First-principles data

We ran harmonic transition-state theory on r²SCAN+rVV10//rev-vdW-DF2 on the reaction SiCl4* → SiCl3* + Cl* on Co/Si-terminated CoSi(100) precovered with 3.2 Me-amd per nm² (1.56 nm² cell, Me-amd: N,N'-dimethylacetamidinate) (remark: the same calculation in rev-vdW-DF2 missed its lab check on clean surfaces' barriers; the layer has a lower arrangement that the search missed; the barrier may be too low, as DFT didn't follow the whole path; a lower path may have been missed; the slab's lower magnetic state isn't used; may be too fast, as any rise to the separated fragments isn't counted) and found that its log10 of the rate constant of the forward reaction in s⁻¹ at 200 °C is 7.2, its log10 of the rate constant of the forward reaction in s⁻¹ at 300 °C is 8.2 and its log10 of the rate constant of the forward reaction in s⁻¹ at 400 °C is 8.9.

We ran harmonic transition-state theory on r²SCAN+rVV10//rev-vdW-DF2 on the reaction Co(CH3CH(CH2)CH3)(tmeda)Cl* → Co(tmeda)Cl* + CH3CH(CH2)CH3* on Al/Co-terminated CoAl(110) (tmeda: tetramethylethylenediamine) (remark: the same calculation in rev-vdW-DF2 missed its lab check on barriers; a bond is so stretched that an adsorbate may be little more than its pieces; the energy of spin polarization is rev-vdW-DF2's; may be too high, as its change with spin is borrowed; no saddle was found on the path; the slab's lower magnetic state isn't used; further bonds break past the saddle) and found that its log10 of the rate constant of the forward reaction in s⁻¹ at 200 °C is 13.0, its log10 of the rate constant of the forward reaction in s⁻¹ at 300 °C is 13.1 and its log10 of the rate constant of the forward reaction in s⁻¹ at 400 °C is 13.1.

We ran harmonic transition-state theory on RPBE//rev-vdW-DF2 on the reaction Rh(Me-amd)(CO)2* → Rh(Me-amd)(CO)* + CO* on Rh(111) precovered with 10.2 Si per nm² (1.57 nm² cell, Me-amd: N,N'-dimethylacetamidinate) (remark: the surface itself rearranges; the barrier may be too high, as the path starts above the reactants' lowest state; may be too fast, as any rise to the separated fragments isn't counted) and found that its log10 of the rate constant of the forward reaction in s⁻¹ at 200 °C is 3.1, its log10 of the rate constant of the forward reaction in s⁻¹ at 300 °C is 4.8 and its log10 of the rate constant of the forward reaction in s⁻¹ at 400 °C is 5.9.

We ran harmonic transition-state theory on r²SCAN+rVV10//rev-vdW-DF2 on the reaction AlH(dmap)* → Al(dmap)* + H* on Al-terminated NiAl(100) (dmap: 1-dimethylamino-2-propoxide) (remark: the same calculation in rev-vdW-DF2 missed its lab check on barriers) and found that its log10 of the rate constant of the forward reaction in s⁻¹ at 200 °C is 8.8, its log10 of the rate constant of the forward reaction in s⁻¹ at 300 °C is 9.6, its log10 of the rate constant of the forward reaction in s⁻¹ at 400 °C is 10.2 and its log10 kb (s⁻¹ per site, unit coverages) at 300 °C is 9.1.

When the reaction Al(acac)Cl* → Al(acac)* + Cl* on Al/Cu-terminated θ-CuAl2(101) (acac: acetylacetonate) is calculated with harmonic transition-state theory on RPBE//rev-vdW-DF2, the log10 of the rate constant of the forward reaction in s⁻¹ at 200 °C is 9.1, the log10 of the rate constant of the forward reaction in s⁻¹ at 300 °C is 10.0 and the log10 of the rate constant of the forward reaction in s⁻¹ at 400 °C is 10.7.

We ran harmonic transition-state theory on r²SCAN+rVV10//rev-vdW-DF2 on the reaction MoNBr2* + H* → MoNBr* + HBr* on Mo/N-terminated β-Mo2N(001) (remark: the same calculation in rev-vdW-DF2 missed its lab check on barriers; no saddle, and the path may rise further) and found that its log10(kf/s⁻¹) at 200 °C, per site at unit coverages is -13.7, its log10(kf/s⁻¹) at 300 °C, per site at unit coverages is -8.9, its log10(kf/s⁻¹) at 400 °C, per site at unit coverages is -5.5 and its log10 kb (s⁻¹ per site, unit coverages) at 300 °C is 7.0.

When the elementary step O3* ⟶ O2* + O* on an Ir(111) surface precovered with hexafluoroacetylacetonate at 1.9 nm⁻² (1.61 nm² cell, hfac: hexafluoroacetylacetonate) is calculated with harmonic transition-state theory on RPBE//rev-vdW-DF2 (remark: the layer rearranges into a higher form than its reference, and a lower one may exist; an adsorbed state may be short-lived; it may split as it lands; no saddle, as the path falls straight to the products), the log10 of the rate constant of the forward reaction in s⁻¹ at 200 °C is 13.0, the log10 of the rate constant of the forward reaction in s⁻¹ at 300 °C is 13.1 and the log10 of the rate constant of the forward reaction in s⁻¹ at 400 °C is 13.1.

We ran harmonic transition-state theory on optB88-vdW//rev-vdW-DF2 on the surface reaction NH2* + O* → NH* + OH* on the Al-terminated Ni2Al3(10-11) surface (remark: the same calculation in rev-vdW-DF2 missed its lab check on barriers) and found that its log10(kf/s⁻¹) at 200 °C, per site at unit coverages is 1.4, its log10(kf/s⁻¹) at 300 °C, per site at unit coverages is 3.4, its log10(kf/s⁻¹) at 400 °C, per site at unit coverages is 4.8 and its log10 kb (s⁻¹ per site, unit coverages) at 300 °C is 9.3.

We ran harmonic transition-state theory on optB88-vdW//rev-vdW-DF2 on IrF6(ad) → IrF5(ad) + F(ad) on Al/Ir-terminated IrAl(110) precovered with CH3 at 6.8 × 10¹⁴ cm⁻² (surface cell area 1.02 nm²) (remark: the same calculation in rev-vdW-DF2 missed its lab check on clean surfaces' barriers; an adsorbed state may be short-lived; the saddle has no imaginary mode on a rigid slab; may be too fast, as any rise to the separated fragments isn't counted) and found that its log10 of the rate constant of the forward reaction in s⁻¹ at 200 °C is 12.5, its log10 of the rate constant of the forward reaction in s⁻¹ at 300 °C is 12.6 and its log10 of the rate constant of the forward reaction in s⁻¹ at 400 °C is 12.7.

When the reaction cyclo[C(CH3)(NCH3)N(CH3)SiH]* → SiHN(C(CH3)(NCH3))(CH3)* on Ni(111) is calculated with harmonic transition-state theory on rev-vdW-DF2 (remark: this method missed its lab check on barriers), the log10 of the rate constant of the forward reaction in s⁻¹ at 200 °C is 9.5, the log10 of the rate constant of the forward reaction in s⁻¹ at 300 °C is 10.0, the log10 of the rate constant of the forward reaction in s⁻¹ at 400 °C is 10.3 and the lg(k_rev/s⁻¹) at 300 °C is 3.9.

When the loss of one H atom from adsorbed Si2H6 to the Ru(10-15) surface, leaving SiH3SiH2* and H*, at an oxygen precoverage of 8.9 atoms per nm² (surface cell area 1.35 nm²) is calculated with harmonic transition-state theory on optB88-vdW//rev-vdW-DF2 (remark: the same calculation in rev-vdW-DF2 missed its lab check on clean surfaces' barriers; it may split as it lands; the search may have missed a lower arrangement of the layer; the barrier may be too low, as DFT didn't follow the whole path), the log10 of the rate constant of the forward reaction in s⁻¹ at 200 °C is 12.9, the log10 of the rate constant of the forward reaction in s⁻¹ at 300 °C is 13.0 and the log10 of the rate constant of the forward reaction in s⁻¹ at 400 °C is 13.0.

We ran harmonic transition-state theory on r²SCAN+rVV10//rev-vdW-DF2 on the reaction tmm* → CH2C(CH)CH2* + H* on Al/Cu-terminated η2-CuAl(001) (axes b < c < a) (tmm: trimethylenemethane) (remark: the same calculation in rev-vdW-DF2 missed its lab check on barriers) and found that its log10 of the rate constant of the forward reaction in s⁻¹ at 200 °C is -5.4, its log10 of the rate constant of the forward reaction in s⁻¹ at 300 °C is -2.2, its log10 of the rate constant of the forward reaction in s⁻¹ at 400 °C is 0.1 and its log10 kb (s⁻¹ per site, unit coverages) at 300 °C is 5.2.

We ran harmonic transition-state theory on optB88-vdW//rev-vdW-DF2 on the reaction CoCp(CO)2* → Co(cyclo[CCHCHCHCH])(CO)2* + H* on Si-terminated CoSi2(111) precovered with 2.0 (Cp) per nm² (surface cell area 1.49 nm²) (remark: the same calculation in rev-vdW-DF2 missed its lab check on clean surfaces' barriers; the layer rearranges into a higher form than its reference, and a lower one may exist; the search may have missed a lower arrangement of the layer; may be too fast, as any rise to the separated fragments isn't counted) and found that its log10 of the rate constant of the forward reaction in s⁻¹ at 200 °C is 3.5, its log10 of the rate constant of the forward reaction in s⁻¹ at 300 °C is 5.1, its log10 of the rate constant of the forward reaction in s⁻¹ at 400 °C is 6.2 and its decadic logarithm of the reactive sticking coefficient at 300 °C in the absence of blocking by the layer is -2.0.

We ran harmonic transition-state theory on RPBE//rev-vdW-DF2 on the reaction MoH2(cyclo[CCHCHCHCH])(Cp)* → MoH2(Cp)* + cyclo[CCHCHCHCH]* on Si-terminated Mo5Si3(110) and found that its log10 of the rate constant of the forward reaction in s⁻¹ at 200 °C is 12.3, its log10 of the rate constant of the forward reaction in s⁻¹ at 300 °C is 12.4, its log10 of the rate constant of the forward reaction in s⁻¹ at 400 °C is 12.5 and its log10 kb (s⁻¹ per site, unit coverages) at 300 °C is 1.0.

We ran harmonic transition-state theory on r²SCAN+rVV10//rev-vdW-DF2 on SiH2Cl2* → SiHCl2* + H* on Si-terminated NbSi2(10-12) with 13.7 Si/nm² preadsorbed (surface cell area 1.53 nm²) (remark: the same calculation in rev-vdW-DF2 missed its lab check on clean surfaces' barriers; the layer has a lower arrangement that the search missed; the surface itself rearranges) and found that its log10 of the rate constant of the forward reaction in s⁻¹ at 200 °C is 5.8, its log10 of the rate constant of the forward reaction in s⁻¹ at 300 °C is 6.8, its log10 of the rate constant of the forward reaction in s⁻¹ at 400 °C is 7.6 and its log10 of the fraction of gas-phase collisions with the surface that lead to reaction at 300 °C is -5.4.

We ran harmonic transition-state theory on rev-vdW-DF2 on the reaction Si3H8* → SiH3SiH2SiH2* + H* on Si-terminated Mo3Si(110) precovered with 8.9 Cl per nm² (1.35 nm² cell) (remark: this method missed its lab check on clean surfaces' barriers; the barrier may be too high, as the path starts above the reactants' lowest state; the saddle has no imaginary mode on a rigid slab; the layer rearranges into a higher form than its reference, and a lower one may exist; the barrier may be too low, as DFT didn't follow the whole path) and found that its log10 of the rate constant of the forward reaction in s⁻¹ at 200 °C is -5.4, its log10 of the rate constant of the forward reaction in s⁻¹ at 300 °C is -2.6, its log10 of the rate constant of the forward reaction in s⁻¹ at 400 °C is -0.6 and its decadic logarithm of the reactive sticking coefficient at 300 °C in the absence of blocking by the layer is -16.0.

We ran harmonic transition-state theory on optB88-vdW//rev-vdW-DF2 on the reaction cyclo[CCHCHCHCHCH]* → CHCHCHCHCHC* on Al/Ru-terminated RuAl(110) (remark: the same calculation in rev-vdW-DF2 missed its lab check on barriers) and found that its log10 of the rate constant of the forward reaction in s⁻¹ at 200 °C is 7.2, its log10 of the rate constant of the forward reaction in s⁻¹ at 300 °C is 8.3, its log10 of the rate constant of the forward reaction in s⁻¹ at 400 °C is 9.0 and its lg(k_rev/s⁻¹) at 300 °C is 7.5.

When the reaction Pt(CH3)3(Cp)* → Pt(CH3)2(Cp)* + CH3* on Si-terminated PtSi(011) (axes b < a < c) precovered with 3.8 N(CH3)2 per nm² (surface cell area 1.58 nm²) is calculated with harmonic transition-state theory on rev-vdW-DF2 (remark: this method missed its lab check on clean surfaces' barriers; may be too fast, as any rise to the separated fragments isn't counted), the log10 of the rate constant of the forward reaction in s⁻¹ at 200 °C is 2.0, the log10 of the rate constant of the forward reaction in s⁻¹ at 300 °C is 3.8, the log10 of the rate constant of the forward reaction in s⁻¹ at 400 °C is 5.0 and the decadic logarithm of the reactive sticking coefficient at 300 °C in the absence of blocking by the layer is -10.3.

We ran harmonic transition-state theory on r²SCAN+rVV10//rev-vdW-DF2 on the bond-breaking step MoO2Br2* → MoO2Br* + bromine adatom on molybdenum (321) with a preadsorbed CH3 density of 7.2 nm⁻² (surface cell area 1.11 nm²) (remark: the same calculation in rev-vdW-DF2 missed its lab check on clean surfaces' barriers; the layer rearranges into a higher form than its reference, and a lower one may exist; the search may have missed a lower arrangement of the layer; may be too fast, as any rise to the separated fragments isn't counted; further bonds break past the saddle) and found that its log10 of the rate constant of the forward reaction in s⁻¹ at 200 °C is 4.8, its log10 of the rate constant of the forward reaction in s⁻¹ at 300 °C is 6.2, its log10 of the rate constant of the forward reaction in s⁻¹ at 400 °C is 7.2 and its decadic logarithm of the reactive sticking coefficient at 300 °C in the absence of blocking by the layer is 0.0.

We ran harmonic transition-state theory on RPBE//rev-vdW-DF2 on the elementary step WO(C2H5)Cl3* + H* → WOCl3* + C2H6* on W(110) (remark: a lower path, on which other bonds change too, may exist; the barrier may be far too high, as the path may not begin at the reactant's lowest pose) and found that its log10(kf/s⁻¹) at 200 °C, per site at unit coverages is -1.0, its log10(kf/s⁻¹) at 300 °C, per site at unit coverages is 1.4, its log10(kf/s⁻¹) at 400 °C, per site at unit coverages is 3.2 and its log10 kb (s⁻¹ per site, unit coverages) at 300 °C is -6.9.

We ran harmonic transition-state theory on optB88-vdW//rev-vdW-DF2 on SiCl4* → SiCl3* + Cl* on Ni-precovered Ni/Si-terminated NiSi(111) (7.8 Ni/nm²) (surface cell area 1.16 nm²) (remark: the same calculation in rev-vdW-DF2 missed its lab check on clean surfaces' barriers; DFT didn't follow the whole path; may be too fast, as any rise to the separated fragments isn't counted) and found that its log10 of the rate constant of the forward reaction in s⁻¹ at 200 °C is 11.0, its log10 of the rate constant of the forward reaction in s⁻¹ at 300 °C is 11.2, its log10 of the rate constant of the forward reaction in s⁻¹ at 400 °C is 11.4 and its log10 of the fraction of gas-phase collisions with the surface that lead to reaction at 300 °C is 0.0.

When Rh(CH2CHCH2)(CO)2* → Rh(CH2CHCH2)(CO)* + CO* on the (110) face of RhAl, Al/Rh-terminated, with 4.0 Al(CH3) nm⁻² preadsorbed (surface cell area 1.01 nm²) is calculated with harmonic transition-state theory on rev-vdW-DF2 (remark: this method missed its lab check on clean surfaces' barriers; an adsorbed state may be short-lived), the log10 of the rate constant of the forward reaction in s⁻¹ at 200 °C is 12.0, the log10 of the rate constant of the forward reaction in s⁻¹ at 300 °C is 12.1 and the log10 of the rate constant of the forward reaction in s⁻¹ at 400 °C is 12.3.

We ran harmonic transition-state theory on r²SCAN+rVV10//rev-vdW-DF2 on the reaction Ni(CH2CHCH2)2* → Ni(CH2CHCH2)* + CH2CHCH2* on Si-terminated NiSi2(111) precovered with 2.6 N(CH3)2 per nm² (1.15 nm² cell) (remark: the same calculation in rev-vdW-DF2 missed its lab check on clean surfaces' barriers; may be too fast, as any rise to the separated fragments isn't counted) and found that its log10 of the rate constant of the forward reaction in s⁻¹ at 200 °C is 10.2, its log10 of the rate constant of the forward reaction in s⁻¹ at 300 °C is 10.8, its log10 of the rate constant of the forward reaction in s⁻¹ at 400 °C is 11.1 and its decadic logarithm of the reactive sticking coefficient at 300 °C in the absence of blocking by the layer is 0.0.

We ran harmonic transition-state theory on RPBE//rev-vdW-DF2 on the reaction WOF4* → WOF3* + F* on Si-terminated tetragonal WSi2(112) precovered with 12.1 O per nm² (1.24 nm² cell) (remark: the surface itself rearranges; an adsorbed state may be short-lived; it may split as it lands; the barrier may be too high, as the path starts above the reactants' lowest state; the layer rearranges into a higher form than its reference, and a lower one may exist; may include a further rebuilding of the surface; DFT didn't follow the whole path; an earlier saddle may be higher; the reactant is unbound in this method, so this means little) and found that its log10 of the rate constant of the forward reaction in s⁻¹ at 200 °C is 3.3, its log10 of the rate constant of the forward reaction in s⁻¹ at 300 °C is 4.9 and its log10 of the rate constant of the forward reaction in s⁻¹ at 400 °C is 6.0.

When the decomposition of chemisorbed or physisorbed SiI3N(CH3)2 to surface-bound SiI2N(CH3)2 and I on Si/Ti-terminated Ti5Si3(0001) is calculated with harmonic transition-state theory on r²SCAN+rVV10//rev-vdW-DF2 (remark: the same calculation in rev-vdW-DF2 missed its lab check on barriers; run without spin, with rev-vdW-DF2's change with spin added; the program warned about an electronic state; it probably has a faster way to split; the saddle is mainly another motion than the bond's breaking), the log10 of the rate constant of the forward reaction in s⁻¹ at 200 °C is 12.3, the log10 of the rate constant of the forward reaction in s⁻¹ at 300 °C is 12.3, the log10 of the rate constant of the forward reaction in s⁻¹ at 400 °C is 12.3, the log10 kb (s⁻¹ per site, unit coverages) at 300 °C is -23.2 and the log10 of the fraction of gas-phase collisions with the surface that lead to reaction at 300 °C is 0.0.

We ran harmonic transition-state theory on RPBE//rev-vdW-DF2 on Ta(CH3OH)(CH3O)4(NH)* dissociation into Ta(CH3O)4(NH)* + CH3OH* on the nitrogen-terminated (10-11) surface of ε-TaN (remark: an earlier saddle may be higher; no saddle was found on the path) and found that its log10 of the rate constant of the forward reaction in s⁻¹ at 200 °C is 11.0, its log10 of the rate constant of the forward reaction in s⁻¹ at 300 °C is 11.4, its log10 of the rate constant of the forward reaction in s⁻¹ at 400 °C is 11.7 and its log10 kb (s⁻¹ per site, unit coverages) at 300 °C is -1.1.

We ran harmonic transition-state theory on rev-vdW-DF2 on the elementary step CHC(O)CHC(O)O* + O* → CC(O)CHC(O)O* + OH* on Pt(111) (remark: this method missed its lab check on barriers) and found that its log10(kf/s⁻¹) at 200 °C, per site at unit coverages is -1.1, its log10(kf/s⁻¹) at 300 °C, per site at unit coverages is 1.4, its log10(kf/s⁻¹) at 400 °C, per site at unit coverages is 3.2 and its log10 kb (s⁻¹ per site, unit coverages) at 300 °C is 1.6.

We ran harmonic transition-state theory on rev-vdW-DF2 on SiH3Cl* → SiH3* + Cl* on Ru/Si-terminated RuSi(110) (CsCl-type) with 12.3 F per nm² already adsorbed (surface cell area 0.97 nm²) (remark: this method missed its lab check on clean surfaces' barriers; the surface itself rearranges; the layer rearranges into a lower form than its reference; an adsorbed state may be short-lived; it may split as it lands; the layer has a lower arrangement that the search missed; the barrier may be far too high, as the path may not begin at the reactant's lowest pose; counts from the reactant's rearranged layer; the top may be too high, as its layer is in a higher form than the reactant's; may include a further rebuilding of the surface; only an estimate, as no saddle converged) and found that its log10 of the rate constant of the forward reaction in s⁻¹ at 200 °C is -4.2, its log10 of the rate constant of the forward reaction in s⁻¹ at 300 °C is -1.5 and its log10 of the rate constant of the forward reaction in s⁻¹ at 400 °C is 0.4.

We ran harmonic transition-state theory on optB88-vdW//rev-vdW-DF2 on H loss from SiHI2* to give SiI2* and H* on the Si-terminated (210) facet of HfSi (axis convention b < c < a) (remark: the same calculation in rev-vdW-DF2 missed its lab check on barriers; an adsorbate has partly split) and found that its log10 of the rate constant of the forward reaction in s⁻¹ at 200 °C is 8.3, its log10 of the rate constant of the forward reaction in s⁻¹ at 300 °C is 9.3 and its log10 of the rate constant of the forward reaction in s⁻¹ at 400 °C is 9.9.

When the reaction Sc(MeCp)3* → Sc(cyclo[C(CH2)CHCHCHCH])(MeCp)2* + H* on Sc/Si-terminated ScSi(010) (axes c < a < b) is calculated with harmonic transition-state theory on r²SCAN+rVV10//rev-vdW-DF2 (remark: the same calculation in rev-vdW-DF2 missed its lab check on barriers; an adsorbed state has a lower form, perhaps behind a barrier), the log10 of the rate constant of the forward reaction in s⁻¹ at 200 °C is 4.0, the log10 of the rate constant of the forward reaction in s⁻¹ at 300 °C is 5.5 and the log10 of the rate constant of the forward reaction in s⁻¹ at 400 °C is 6.6.

We ran harmonic transition-state theory on r²SCAN+rVV10//rev-vdW-DF2 on the reaction MoCl5* + SiI3* → MoCl4* + SiClI3* on Si-terminated hexagonal MoSi2(10-11) (remark: the same calculation in rev-vdW-DF2 missed its lab check on barriers; the surface itself rearranges; an adsorbate has partly split; the path may rise further; a much lower path may exist; only an estimate, as no saddle converged) and found that its log10(kf/s⁻¹) at 200 °C, per site at unit coverages is -8.9, its log10(kf/s⁻¹) at 300 °C, per site at unit coverages is -5.1 and its log10(kf/s⁻¹) at 400 °C, per site at unit coverages is -2.4.

We ran harmonic transition-state theory on optB88-vdW//rev-vdW-DF2 on the reaction NH3* + Cl* → NH2* + HCl* on Si/Ti-terminated C54-TiSi2(131) (axes a < b < c) (remark: the same calculation in rev-vdW-DF2 missed its lab check on barriers; freeing the products takes more than this barrier; a reactant or product has no intact minimum) and found that its log10(kf/s⁻¹) at 200 °C, per site at unit coverages is -10.4, its log10(kf/s⁻¹) at 300 °C, per site at unit coverages is -6.5 and its log10(kf/s⁻¹) at 400 °C, per site at unit coverages is -3.7.